Calculated properties

With DFT-LDA, we obtain for Zn2MgSe3 (Imm2) a hole effective mass (harmonic mean over directions) of 0.294 m₀, a G_VRH of 23.55 GPa, a modulus of elasticity (Hill average) of 62.89 GPa, a νH of 0.335 and a speed of sound (longitudinal, polycrystalline) of 4.480 km/s.
Calculations on In5P3As2 (Cm) with r2SCAN meta-GGA yield a formation energy of -0.38 eV/atom.
Calculations on Rh3Fe3AsP2 (Pm) (ε_[010] = +0.75%, uniaxial) with MACE-MPA-0 (machine-learned potential) yield a strain energy of 0.261 meV per atom and a uniaxial stress σ (positive in tension) of 0.867 GPa.
With rev-vdW-DF2, we obtain for ZnSnO2 (P4/nmm) a me* of 0.37 m₀.
With revTPSS, we obtain for In2B2PAs3 (R3m) a computed electronic band gap of 0.00 eV.
Calculations on ordered AlSb0.75P0.25 (Amm2) (ordered, space group Ima2) with HSE06@PBE yield a computed electronic band gap of 0.96 eV.
With PET-OMAD-S (machine-learned potential), we obtain for Hf2SiC (P4/mmm) an atomic volume of 15.5 Å³/atom.
Calculations on LiInSnSb2 (P-4m2) with SCAN yield a density of states N(E) averaged over approximately EF ± 0.2 eV of 0.395 states/eV per atom.